- interstitial O near the interface of amorphous HfO2 on amorphous In3GaZn2O8, 1.4 Å into the amorphous HfO2 from interface 2, bonded to 2 Hf + 1 O at charge 0, bonded to 2 Hf + 1 Zn at charge -2: HSE06 hybrid DFT (remark: one site in one model; shallow levels aren't counted; the defect moves or rebonds away from this site) stable charge state at the a-In₃GaZn₂O₈ VBM 0.00 e, equilibrium charge state at E_F = E_C in a-In₃GaZn₂O₈ -2 e
- interstitial O near the interface of amorphous Al2O3 on amorphous In3GaZn2O8, 6.2 Å into the amorphous In3GaZn2O8 from interface 2, bonded to 1 In + 2 O at charge +2, bonded to 2 In + 1 Zn at charge -2: TASK (remark: one site in one model; shallow levels aren't counted; the defect moves or rebonds away from this site; its depth differs with its charge) stable charge state at the a-In₃GaZn₂O₈ VBM 1 e, equilibrium charge state at E_F = E_C in a-In₃GaZn₂O₈ -2 e